DFT results

We ran LDA on ordered SnS0.25Se0.75 in No. 74 and found that its volume is 25.0 Å³/atom.
We ran PET-OMat-S (machine-learned potential) on B2Fe2NiPd in No. 8 and found that its volume is 9.8 Å³/atom.
We ran LDA on Ge2SbScSe5 in No. 156 and found that its volume is 22.6 Å³/atom.
When GePbS4Zn in No. 160 is calculated with LDA, the volume is 22.0 Å³/atom.